Computed values

Cu7P (Fm-3m), neutral Cu-on-P antisite, 32-atom cell, P-rich
functional: PET-OMat-S (machine-learned potential)
defect formation energy: -0.4 eV

Co3Ni5 (Pmm2), neutral Co-on-Ni antisite (site 5 of 5), 32-atom cell, Co-rich
functional: GGA-PBEsol
defect formation energy: 0.0 eV

ZrIrPdAl (F-43m)
functional: mBEEF
near-Fermi-level density of states (DOS, window half-width ≈ 0.4 eV): 0.533 states/eV per atom

ZnInGaSnN4 (Pm)
functional: MACE-MPA-0 (machine-learned potential)
S-wave velocity of the polycrystalline material: 3.053 km/s
Debye temperature (elastic): 422.2 K